{"compound": "Sc₅Al₃", "space_group": "No. 123", "method": "PET-OMAD-S (machine-learned potential)", "lowest optical phonon at the zone centre (negative if imaginary) [cm⁻¹]": 88.33}
{"compound": "Sc₂Pd₂Ga", "space_group": "No. 71", "method": "PBEsol", "lowest optical phonon at the zone centre (negative if imaginary) [cm⁻¹]": 60.66}
{"compound": "TiTaMoRh", "space_group": "No. 216", "method": "PBEsol", "lowest optical phonon at the zone centre (negative if imaginary) [cm⁻¹]": 173.3}
{"compound": "YHf4Ru5", "space_group": "P4/mmm", "method": "PBEsol", "lowest optical phonon at the zone centre (negative if imaginary) [cm⁻¹]": 45.45}
{"compound": "HfAuN", "space_group": "No. 166", "method": "SevenNet-l3i5 (machine-learned potential)", "lowest optical phonon at the zone centre (negative if imaginary) [cm⁻¹]": 50.26}
{"compound": "GeHfO3", "space_group": "R3m", "method": "PBEsol", "lowest optical phonon at the zone centre (negative if imaginary) [cm⁻¹]": 160.9}
{"compound": "LaY₄Al₂", "space_group": "No. 166", "method": "PBEsol", "lowest optical phonon at the zone centre (negative if imaginary) [cm⁻¹]": 67.79}
{"compound": "RuFeAl2", "space_group": "Fm-3m", "method": "PET-OMat-S (machine-learned potential)", "lowest optical phonon at the zone centre (negative if imaginary) [cm⁻¹]": 195.9}